{"compound": "I* on Si-terminated MnP-type RhSi(011), axes b < a < c, pre-covered by 20.2 Rh/nm²", "system": "1.58 nm² surface supercell", "method": "rev-vdW-DF2", "closest I(ads)–Rh(surf) contact [angstrom]": 2.67}